Simulation summary

| crystal | symmetry | case | theory | remark | result | experiment |
|---|---|---|---|---|---|---|
| orthorhombic Pd2Sn | - | Pb-on-Sn substitution (Pb_Sn), 1 in 8 | DFT-LDA | - | N(E) within ~0.4 eV of EF 0.369 states/eV per atom | - |
| Fe6Al2B | P-62m, no. 189 | neutral B-on-Al antisite (B_Al), 27-atom cell, from the pure elements | hybrid DFT (HSE06) | doubtful: it includes the strain energy of another functional's geometry | defect formation enthalpy ΔHf 0.95 eV | - |
| ordered Ga0.625Al0.375P | Pm, no. 6 | neutral Al monovacancy (V_Al) (site 1 of 3), 32-atom cell | hybrid DFT (HSE06) | doubtful: the run may have ended in a false, metastable or unconverged electronic or spin state | calculated HOMO-LUMO gap 0.000 eV; total magnetization of the cell 0.500 μ_B; largest single-site spin moment (m_max) 0.229 μ_B | - |
| BaYCu2Ge2 | P-3m1, no. 164 | - | DFT (PBEsol) | - | N(E) within ~0.4 eV of EF 0.410 states/eV per atom | - |
| MoRh2Co | I4/mmm, no. 139 | neutral Rh monovacancy (V_Rh), 32-atom cell, from the pure elements | PET-OMat-S (machine-learned potential) | - | defect formation enthalpy ΔHf 2.67 eV | - |
| trirutile zinc tantalate | - | Ru-on-Ta substitution (Ru_Ta), 1 in 8 | rVV10 | - | calculated HOMO-LUMO gap 0.642 eV | - |
| ScCuGa2 | Cmcm | - | DFT (r2SCAN) | - | N(E) within ~0.4 eV of EF 0.371 states/eV per atom | - |
| BaLaCuO4 | I4mm, no. 107 | neutral Cu monovacancy (V_Cu), 35-atom cell | DFT (PBEsol) | - | N(E) within ~0.4 eV of EF 0.275 states/eV per atom | - |
| Na2Li2CaBi2 | R-3m, no. 166 | - | hybrid DFT (HSE06) | - | calculated energy gap 0.89 eV | - |
| lanthanum sulfide (La2S3) | C2/m, no. 12 | - | HISS | - | calculated lowest direct band-gap energy E_dir 3.352 eV | La2S3 (γ, Th3P4-defect structure, I-43d): optical gap 2.9 eV |
| Al3B2As5 | Imm2, no. 44 | (1 0 0) surface plane, 3.7 Å film | PET-OMat-S+D3(BJ) (machine-learned potential) | - | surface formation energy 0.83 J m⁻² | - |
| AuSn4 | - | (010) film, about 12 Å thick, with In for the outermost Sn | hybrid DFT (HSE06) | doubtful | workfunction 3.88 eV | - |
| Hf2In4Ga | P4/mbm | - | DFT (r2SCAN) | - | a-axis lattice constant 10.10 Å; c lattice constant 3.041 Å; density ρ 9.478 g/cm3; average distance from each atom to its closest neighbor 2.941 Å; shortest nearest-neighbor distance 2.856 Å | - |
| MgCrF6 | P312, no. 149 | (11-20) surface plane, 4.8 Å film | DFT (PBEsol) | - | largest single-site spin moment (m_max) 1.610 μ_B | - |
| CrAl | - | (110) film, about 11 Å thick, with In for the outermost Al | DFT (r2SCAN) | doubtful | N(E) within ~0.2 eV of EF 0.544 states/eV per atom; spin polarization near the Fermi level 8.44 %; largest single-site spin moment (m_max) 3.283 μ_B | - |
| Sr2CaPd4In3 | C222, no. 21 | Ba-on-Sr substitution (Ba_Sr), 1 in 6 | AM05 | - | N(E) within ~0.4 eV of EF 0.550 states/eV per atom | - |